* EuBr2 (europium dibromide) [#58]: r²SCAN (remark: without scattering by spins) lattice thermal conductivity along the a axis at room temperature from the Boltzmann transport equation with r2SCAN 0.55 W m-1 K-1, b-axis κ_l at room temperature obtained by solving the BTE with the r²SCAN functional 0.67 W m-1 K-1, κ_L,c(300 K) from DFT (r2SCAN) + phonon BTE 0.72 W m-1 K-1, average lattice thermal conductivity κ_L at room temperature without isotope scattering (Boltzmann transport equation, r2SCAN) 0.65 W m-1 K-1, largest eigenvalue of κ_lat (r2SCAN, phonon BTE, T = 300 K) 0.72 W m-1 K-1